r²SCAN predicts that Sn₂TmLi [P4/mmm] has a ρ_calc of 7.52 g/cm3 and a total DOS at the Fermi energy of 0.533 per eV per atom.
r2SCAN+rVV10 predicts that SrKP [P6̄2m] has a ρ_calc of 2.83 g/cm3, an energy above the convex hull of competing phases of 97 meV per atom and a cohesive energy of 2.97 eV atom⁻¹.
r2SCAN+rVV10 predicts that BaCaSn [Pnma] has a ρ_calc of 4.37 g/cm3, an energy above the convex hull of competing phases of -58 meV per atom and a cohesive energy of 3.48 eV atom⁻¹.
r2SCAN+rVV10 gives KScSe2 [R-3m] a ρ_calc of 3.91 g/cm3, an energy above the convex hull of competing phases of -141 meV per atom and a cohesive energy of 4.53 eV atom⁻¹.
optB88-vdW gives Bi₂TeCl [R3̄m] a ρ_calc of 6.97 g/cm3 and a total DOS at the Fermi energy of 0.07 per eV per atom.
PBEsol predicts that Pb₂Pd₃Se₂ [R3̄m] has a ρ_calc of 10.12 g/cm3 and a total DOS at the Fermi energy of 0.48 per eV per atom. Experiment gives Pb2Pd3Se2 (phase not stated) a density of 10.1 g/cm³ (X-ray density).
r2SCAN+rVV10 gives SrZn2Sb2 [P-3m1] a ρ_calc of 5.73 g/cm3, an energy above the convex hull of competing phases of -34 meV per atom and a cohesive energy of 2.77 eV atom⁻¹.
r²SCAN gives Ag₂LiNaO₂ [Ibam] a ρ_calc of 5.64 g/cm3, an energy above the convex hull of competing phases of 56 meV per atom and a cohesive energy of 3.30 eV atom⁻¹.